A pair made of a fluorine interstitial and a hydrogen interstitial (Fᵢ–Hᵢ) in quartz (SiO₂) (space group P3₂21, no. 154) (net spin moment: 1 μB for charge +1, 0 μB for charge 0, metastable defect configuration for charge +1) was studied in DD-r2SCAN (remark: from an extrapolated curve; such values missed their lab check), where its relaxation energy in charge state +1, from the equilibrium geometry of charge state 0 equals 1.59 eV and its Huang–Rhys factor on the q = +1 potential energy surface, starting from the q = 0 structure equals 43.